Calculated properties

compound  space group  system  functional  remark  result
LaN2OTa  P3221  -  DFT-PBEsol  -  hole mass (harmonic mean over directions) 1.120 m_e; shear modulus (Hill average) 109.9 GPa; Young's modulus (Hill average) 282.4 GPa; median energy of the optical transitions 4.625 eV; energy relative to the Fmmm structure -20.97 meV/atom
C16H10ZnN4O2  P-1  at p = 2 GPa  rVV10  -  hole mass (harmonic mean over directions) 1.966 m_e
F9GaSc2  P-3m1  -  DFT-PBEsol  doubtful  hole mass (harmonic mean over directions) 3.133 m_e
CMgZn  P-43m  -  DFT-PBEsol  -  hole mass (harmonic mean over directions) 0.498 m_e; median energy of the optical transitions 4.304 eV; energy relative to the F-43m order 67.71 meV/atom